Computed values

Compound & System & Functional & Remark & Soft-mode frequency along a [cm-1] & Soft-mode frequency along b [cm-1] & Soft-mode frequency along c [cm-1] & Soft-mode share of the ionic permittivity along a & Soft-mode share of the ionic permittivity along b & Soft-mode share of the ionic permittivity along c \\
\hline
(111)-oriented CaTiO$_3$/CaZrO$_3$ perovskite superlattice & alternating 2 and 2 cation layers, stress-free, SG Pc (No. 7), pseudocubic a ≤ b ≤ c & r2SCAN+rVV10 & this method missed its lab check & 100 & 121 & 121 & 0.23 & 0.18 & 0.18 \\
perovskite-type BaTiO$_3$ in which carbon replaces 1 of the titanium atoms in 8 formula units & space group R3m, zero stress, pseudocubic axes with a ≤ b ≤ c & r2SCAN+rVV10 & this method missed its lab check; functionals give different forms of the perovskite cell; the cell is polar, so this may be a frozen ferroelectric's response & 171 & 171 & 171 & 0.23 & 0.23 & 0.23 \\
perovskite-type BaZrO$_3$ in which tin replaces 6 of the zirconium atoms in 8 formula units & stress-free crystal modeled by one SQS with P4/mmm symmetry, pseudocubic lattice constants a ≤ b ≤ c & PBEsol & the same calculation in r2SCAN+rVV10 missed its lab check; its symmetry isn't settled & 117 & 117 & 117 & 0.45 & 0.45 & 0.42 \\
rutile cell of 16 TiO$_2$ formula units with substitution of 1 Zn for Ti and 2 F for O & zero-stress geometry in C2/m, lowest-energy atomic arrangement found, directions of the perfect rutile cell, taking a ≤ b & r2SCAN+rVV10 & this method missed its lab check; functionals disagree on whether it's polar; undoped rutile TiO2 comes out much too soft & 30 & 30 & 30 & 0.15 & 0.15 & 0.78 \\
perovskite SrZrO3 with 1 Zr for Sr and 1 Sr vacancy in 8 formula units & lowest arrangement found, stress-free, space group Pmm2, pseudocubic axes a ≤ b ≤ c & LDA & the same calculation in r2SCAN+rVV10 missed its lab check; the cell is polar, so this may be a frozen ferroelectric's response & 39 & 85 & 198 & 0.51 & 0.12 & 0.21 \\